Crystal & Space group & Case & Functional & Remark & Result \\
\hline
AlN & - & Ge–Ge defect pair (GeAl–GeAl), in its lowest form at each charge & HSE06 hybrid DFT & the pair may not be bound; not checked against measurements & transition level above the valence band top at a hydrostatic volume change of -1.5% (+2/0) 4.218 eV; transition level above the valence band top at a hydrostatic volume change of +1.5% (+2/0) 4.077 eV; transition level above the valence band top at -2% biaxial strain in the (001) plane (+2/0) 4.327 eV; transition level above the valence band top at +2% biaxial strain in the (001) plane (+2/0) 3.938 eV; transition level above the valence band top at -1% strain under uniaxial stress along [100] in the most favourable orientation (+2/0) 4.181 eV; transition level above the valence band top at +1% strain under uniaxial stress along [100] in the most favourable orientation (+2/0) 4.108 eV \\
o-HfO₂ & Pca2₁, #29 & F–Sc defect pair (FO–ScHf), in its lowest form at each charge & HSE06 hybrid DFT & not checked against measurements & transition level above the valence band top at a hydrostatic volume change of -1.5% (0/-2) 5.699 eV; transition level above the valence band top at a hydrostatic volume change of +1.5% (0/-2) 5.602 eV; transition level above the valence band top at -2% biaxial strain in the (001) plane (0/-2) 5.599 eV; transition level above the valence band top at +2% biaxial strain in the (001) plane (0/-2) 5.631 eV; transition level above the valence band top at -1% strain under uniaxial stress along [100] (0/-2) 5.631 eV; transition level above the valence band top at +1% strain under uniaxial stress along [100] (0/-2) 5.663 eV \\
sapphire (Al₂O₃) & - & F–Ga defect pair (FO–GaAl), in its lowest form at each charge & HSE06 hybrid DFT & its two charges lie on unlike sites or axes; not checked against measurements & transition level above the valence band top at a hydrostatic volume change of -1.5% (+1/-1) 6.700 eV; transition level above the valence band top at a hydrostatic volume change of +1.5% (+1/-1) 6.463 eV; transition level above the valence band top at -2% biaxial strain in the (001) plane (+1/-1) 6.783 eV; transition level above the valence band top at +2% biaxial strain in the (001) plane (+1/-1) 6.113 eV; transition level above the valence band top at -1% strain under uniaxial stress along [100] in the most favourable orientation (+1/-1) 6.625 eV; transition level above the valence band top at +1% strain under uniaxial stress along [100] in the most favourable orientation (+1/-1) 6.506 eV \\
beta-Ga₂O₃ & - & In–O defect pair (In_Ga–Oᵢ), in its lowest form at each charge & HSE06 hybrid DFT & the pair may not be bound; the supercell may bias an open shell's anisotropy; not checked against measurements & transition level above the valence band top at a hydrostatic volume change of -1.5% (+1/0) 1.453 eV; transition level above the valence band top at a hydrostatic volume change of +1.5% (+1/0) 1.487 eV; transition level above the valence band top at -2% biaxial strain in the (001) plane (+1/0) 1.399 eV; transition level above the valence band top at +2% biaxial strain in the (001) plane (+1/0) 1.426 eV; transition level above the valence band top at -1% strain under uniaxial stress along [100] (+1/0) 1.452 eV; transition level above the valence band top at +1% strain under uniaxial stress along [100] (+1/0) 1.486 eV \\
CdTe & - & Na–vacancy defect pair (NaCd–VCd), in its lowest form at each charge & HSE06 hybrid DFT & the pair may not be bound; not checked against measurements & transition level above the valence band top at a hydrostatic volume change of -1.5% (-1/-3) 1.114 eV; transition level above the valence band top at a hydrostatic volume change of +1.5% (-1/-3) 1.126 eV; transition level above the valence band top at -2% biaxial strain in the (001) plane in the most favourable orientation (-1/-3) 1.124 eV; transition level above the valence band top at +2% biaxial strain in the (001) plane in the most favourable orientation (-1/-3) 1.060 eV; transition level above the valence band top at -1% strain under uniaxial stress along [110] in the most favourable orientation (-1/-3) 1.110 eV; transition level above the valence band top at +1% strain under uniaxial stress along [110] in the most favourable orientation (-1/-3) 1.105 eV \\